{"compound": "rhombohedral ordered Ba0.5Sr0.5Cd", "space_group": "R3m", "method": "DFT (PBEsol)", "calculated energy gap [eV]": 0.00}
{"compound": "Ca3YNP2", "space_group": "Immm", "system": "+1.5% uniaxial strain along [001]", "method": "hybrid DFT (HSE06)", "calculated energy gap [eV]": 1.38}
{"compound": "tetragonal FePt3Cd2", "space_group": "P4/mmm", "system": "with the lattice vectors of FePt3Zn2", "method": "DFT (PBEsol)", "calculated energy gap [eV]": 0.00}
{"compound": "hexagonal PdCu6Ge", "space_group": "P-6m2", "method": "MS1", "calculated energy gap [eV]": 0.00}
{"compound": "orthorhombic Cu3AsTe4", "space_group": "Pmn2_1", "method": "hybrid DFT (HSE06)", "calculated energy gap [eV]": 0.00}
{"compound": "rhombohedral ZnIn4P4O", "space_group": "R3m", "method": "DFT (r2SCAN)", "calculated energy gap [eV]": 0.21}
{"compound": "A15 triniobium tin", "space_group": "Pm-3n", "system": "under biaxial strain of -1% in the (110) plane", "method": "DFT (PBEsol)", "calculated energy gap [eV]": 0.00, "experimental value": "unstrained Nb3Sn (A15, Pm-3n): band gap 0 eV (a metal, no gap)"}
{"compound": "alpha-molybdenum monoboride", "system": "pressure: 4 GPa", "method": "DFT (PBEsol)", "calculated energy gap [eV]": 0.00, "experimental value": "MoB (α, I41/amd) at ambient pressure: band gap 0 eV (metallic, no gap)"}
{"compound": "orthorhombic ordered Mg0.5Zn0.5GaAlO4", "space_group": "Imm2", "method": "hybrid DFT (HSE06)", "calculated energy gap [eV]": 5.44}
{"compound": "In3Te4", "space_group": "R-3m", "system": "+4.5% shear strain between [11-20] and [0001]", "method": "DFT (LDA)", "calculated energy gap [eV]": 0.00}
{"compound": "rhombohedral KSc2NbO6", "space_group": "R3", "method": "DFT (LDA)", "calculated energy gap [eV]": 3.56}
{"compound": "orthorhombic PtRu5Al6", "space_group": "Cmmm", "system": "with the lattice vectors of PtNi5Al6", "method": "DFT (r2SCAN)", "calculated energy gap [eV]": 0.00}
{"compound": "tetragonal CuCd2Sn3O6", "space_group": "P4mm", "method": "r2SCAN+rVV10", "calculated energy gap [eV]": 0.00}
{"compound": "monoclinic Hf2ZrSe4Te2", "space_group": "C2/m", "method": "r2SCAN+D3(BJ)", "remark": "doubtful: the gap is so narrow that the bands may be crossed or inverted", "calculated energy gap [eV]": 0.14}
{"compound": "Y2ScGaN4", "space_group": "Cmmm", "method": "DFT (r2SCAN)", "calculated energy gap [eV]": 1.04}
{"compound": "hexagonal gadolinia", "space_group": "P-3m1", "system": "under biaxial strain of +1% in the (10-10) plane", "method": "SOGGA11", "calculated energy gap [eV]": 3.02, "experimental value": "unstrained Gd2O3 (Ia-3): band gap 5.6 eV"}